| Formula | Symmetry | System | Theory | Result |
|---|---|---|---|---|
| Nb1 O9 Ru2 Sr3 | Cmmm | (001) plane strained biaxially by -1% | MACE-MPA-0 (machine-learned potential) | total energy per atom referenced to zero strain 2.063 meV per atom; mean in-plane stress (negative in compression) -2.593 GPa |
| F1 Li2 | P-3m1 | uniaxial strain ε = -0.8% along [11-20] | PBEsol | total energy per atom referenced to zero strain 0.299 meV per atom; uniaxial stress (+ tensile, − compressive) -0.580 GPa |
| Si3C5 | P-43m | -1.5% biaxial strain in the (001) plane | PBE | total energy per atom referenced to zero strain 6.937 meV per atom; mean in-plane stress (negative in compression) -8.075 GPa |
| C1 N1 Zr2 | R-3m | (0001) plane strained biaxially by +0.75% | PET-OMAD-S (machine-learned potential) | total energy per atom referenced to zero strain 1.870 meV per atom; mean in-plane stress (negative in compression) 3.247 GPa |